Simulation summary

Crystal, Symmetry, Method, Result, measured
Ca3SrO4, Cmmm, DFT (PBEsol), mean atomic volume 14.5 A^3/atom, -
Bi2S2Te, Cm, HSE06+D3(BJ), theoretical E_g 0.90 eV, -
wurtzite cadmium(II) selenide, -, PBEsol+D3, theoretical lowest direct bandgap 0.789 eV, band gap = 1.74 eV (hexagonal)
NaScRuH6, F-43m, GW (G0W0@r²SCAN), theoretical lowest direct bandgap 3.819 eV, -